Calculated properties

triclinic PtHgNa₂I₆ (P1)
functional: r2SCAN+rVV10
mean atoms-in-molecules (AIM) charge on Na: 0.87 e
mean atoms-in-molecules (AIM) charge on Hg: 0.41 e
mean atoms-in-molecules (AIM) charge on Pt: 0.00 e
mean atoms-in-molecules (AIM) charge on I: -0.36 e

triclinic C₄H₁₃NO₆P₂Zn (P1̄)
functional: r2SCAN+rVV10
mean atoms-in-molecules (AIM) charge on N: -1.19 e
mean atoms-in-molecules (AIM) charge on H: 0.22 e
mean atoms-in-molecules (AIM) charge on Zn: 1.39 e
mean atoms-in-molecules (AIM) charge on C: -0.33 e
mean atoms-in-molecules (AIM) charge on P: 3.66 e
mean atoms-in-molecules (AIM) charge on O: -1.51 e

tetragonal CuNi₂W (P4/mmm)
functional: r2SCAN
mean atoms-in-molecules (AIM) charge on W: 0.53 e
mean atoms-in-molecules (AIM) charge on Ni: -0.26 e
mean atoms-in-molecules (AIM) charge on Cu: -0.01 e

V2W2Mo3 (C2/m)
functional: r2SCAN
mean atoms-in-molecules (AIM) charge on V: 0.68 e
mean atoms-in-molecules (AIM) charge on W: -0.52 e
mean atoms-in-molecules (AIM) charge on Mo: -0.10 e

hexagonal Ga₂InCu₂ (P6₃/mmc)
functional: r2SCAN
mean atoms-in-molecules (AIM) charge on Cu: -0.41 e
mean atoms-in-molecules (AIM) charge on In: 0.45 e
mean atoms-in-molecules (AIM) charge on Ga: 0.18 e

orthorhombic MnY₂Ge₄O₁₂ (Cmme)
functional: r2SCAN+U
mean atoms-in-molecules (AIM) charge on Y: 2.31 e
mean atoms-in-molecules (AIM) charge on Mn: 1.58 e
mean atoms-in-molecules (AIM) charge on Ge: 2.48 e
mean atoms-in-molecules (AIM) charge on O: -1.34 e

Ag2Zn(CO3)2 (R-3)
functional: r2SCAN
mean atoms-in-molecules (AIM) charge on Ag: 0.71 e
mean atoms-in-molecules (AIM) charge on Zn: 1.48 e
mean atoms-in-molecules (AIM) charge on C: 2.36 e
mean atoms-in-molecules (AIM) charge on O: -1.27 e

monoclinic Ag(C₈H₆ON₄S)(PF₆) (Cm)
functional: r2SCAN+rVV10
mean atoms-in-molecules (AIM) charge on S: 1.38 e
mean atoms-in-molecules (AIM) charge on F: -0.83 e

monoclinic SnBr₄·5H₂O (C2/c)
functional: r2SCAN+rVV10
mean atoms-in-molecules (AIM) charge on Sn: 2.07 e
mean atoms-in-molecules (AIM) charge on O: -1.26 e
mean atoms-in-molecules (AIM) charge on H: 0.64 e
mean atoms-in-molecules (AIM) charge on Br: -0.54 e

Fe₂Mo Laves phase
functional: r2SCAN
mean atoms-in-molecules (AIM) charge on Mo: 0.32 e
mean atoms-in-molecules (AIM) charge on Fe: -0.16 e

hexagonal Al₃RuZr₃Si₂ (P6̄2m)
functional: r2SCAN
mean atoms-in-molecules (AIM) charge on Zr: 1.42 e
mean atoms-in-molecules (AIM) charge on Ru: -3.82 e
mean atoms-in-molecules (AIM) charge on Al: 1.49 e
mean atoms-in-molecules (AIM) charge on Si: -2.45 e

tetragonal GaTi₂ScN (P4/mmm)
functional: r2SCAN
mean atoms-in-molecules (AIM) charge on Sc: 1.47 e
mean atoms-in-molecules (AIM) charge on Ti: 1.19 e
mean atoms-in-molecules (AIM) charge on Ga: -1.80 e
mean atoms-in-molecules (AIM) charge on N: -2.06 e

monoclinic UTlCl₄ (C2/c)
functional: r2SCAN+U
mean atoms-in-molecules (AIM) charge on Tl: 0.80 e
mean atoms-in-molecules (AIM) charge on U: 2.05 e
mean atoms-in-molecules (AIM) charge on Cl: -0.71 e

tetragonal BiInPt₂Ti₂ (I4̄2d)
functional: r2SCAN
mean atoms-in-molecules (AIM) charge on Ti: 1.52 e
mean atoms-in-molecules (AIM) charge on Pt: -1.77 e
mean atoms-in-molecules (AIM) charge on In: 0.41 e
mean atoms-in-molecules (AIM) charge on Bi: 0.10 e

scheelite-type RuKO₄
functional: r2SCAN
mean atoms-in-molecules (AIM) charge on K: 0.90 e
mean atoms-in-molecules (AIM) charge on Ru: 2.29 e
mean atoms-in-molecules (AIM) charge on O: -0.80 e

rhombohedral Ni₃Ta₂Si (R3̄m)
functional: r2SCAN
mean atoms-in-molecules (AIM) charge on Ta: 1.02 e
mean atoms-in-molecules (AIM) charge on Ni: -0.61 e
mean atoms-in-molecules (AIM) charge on Si: -0.21 e